DFT results

formula & space group & case & method & remark & result \\
\hline
Ga$_2$TeSe & P-3m1, trigonal & +3.6% biaxial strain in the (0001) plane & PBEsol+D3(BJ) & - & strain energy per atom 18.77 meV per atom; half-trace of the in-plane stress tensor (compression negative) 2.988 GPa \\
RuFe$_3$C$_4$ & R3, rhombohedral & -0.75% biaxial strain in the (11-20) plane & AM05 & doubtful: it includes the strain energy of another functional's geometry & strain energy per atom 1.685 meV per atom \\
LuLa$_4$Sc$_3$Si$_4$ & C2/m, monoclinic & +1% uniaxial strain along [001], other dimensions held & PET-OMAD-S (machine-learned potential) & - & strain energy per atom 0.765 meV per atom; σ (uniaxial, tension positive) 0.963 GPa \\
Ba$_2$SbI & P4/mmm, tetragonal & +2.4% biaxial strain in the (001) plane & PBE & - & strain energy per atom 8.547 meV per atom; half-trace of the in-plane stress tensor (compression negative) 1.207 GPa \\
Bi$_4$AsO$_4$I & C2/m, monoclinic & +1.5% uniaxial strain along [001], other dimensions held & r2SCAN & - & strain energy per atom 1.323 meV per atom; σ (uniaxial, tension positive) 1.346 GPa \\
B2 FeAl & - & -2% biaxial strain in the (110) plane & MEAM (force field) & - & strain energy per atom 7.646 meV per atom; half-trace of the in-plane stress tensor (compression negative) -5.140 GPa \\
PbSiGe$_2$ & Pmm2, orthorhombic & +1.6% uniaxial strain along [100], other dimensions held & PET-MAD-S 1.6 (machine-learned potential) & - & strain energy per atom 2.096 meV per atom; σ (uniaxial, tension positive) 1.562 GPa \\
zinc-blende InP & - & +1.5% uniaxial strain along [110] & Vashishta (force field) & - & strain energy per atom 1.445 meV per atom; σ (uniaxial, tension positive) 1.217 GPa \\
LaRu$_3$As$_2$ & P6/mmm, hexagonal & -1.6% biaxial strain in the (0001) plane & PBEsol & doubtful & strain energy per atom 7.591 meV per atom \\
In$_3$NP$_2$ & Pm, monoclinic & -2.4% biaxial strain in the (001) plane, other dimensions held & PET-OMat-S (machine-learned potential) & - & strain energy per atom 14.40 meV per atom; half-trace of the in-plane stress tensor (compression negative) -4.485 GPa \\
Mg2AgSn2 & I41/amd & +0.75% biaxial strain in the (100) plane & PBEsol & doubtful & strain energy per atom 0.876 meV per atom \\
SiGe5N8 & Pm & -0.75% uniaxial strain along [001] & PET-OMAD-S (machine-learned potential) & - & strain energy per atom 0.493 meV per atom; σ (uniaxial, tension positive) -1.680 GPa \\